{"formula": "amorphous indium gallium zinc oxide with an atomic ratio of In:Ga:Zn = 2:1:3", "case": "Zn atom (bonded to 4 O; 2.98 Å from the defect) at interstitial H (charge -1; as a hydroxyl; nearest metals Zn at 2.5 Å, Ga at 2.7 Å, Zn at 2.7 Å, In at 2.9 Å and In at 2.9 Å)", "xc": "r²SCAN", "remark": "such values missed their lab check; a learned potential made the glass; it may ionize in a larger cell; metals trap two of the electrons, and in HSE06 such forms are almost never as stable as charge +1; includes a lasting rearrangement of the glass", "quadrupole coupling C_Q of ⁶⁷Zn [MHz]": 33.0, "field-gradient asymmetry η": 0.84}
{"formula": "ordered Hf0.5Zr0.5O2", "sg": "Pc", "case": "N–Ga defect pair (N_O–Ga_Hf), polar orthorhombic phase, Hf and Zr in alternate (001) planes, charge -1, spin 1/2, on the O site with 2 Hf and 1 Zr at a mean 2.11 Å, about C1 symmetry, nucleus: Ga with 1 N at 1.95 Å and 5 O at 2.00 to 2.15 Å, part of the defect, 1.95 Å from the atom with the most spin", "xc": "HSE06", "remark": "this charge is never the stable one; the isotropic part lacks core polarization", "principal ⁶⁹Ga hyperfine value (smallest in size) [MHz]": -165, "principal ⁶⁹Ga hyperfine value (middle in size) [MHz]": -172, "principal ⁶⁹Ga hyperfine value (largest in size) [MHz]": -174}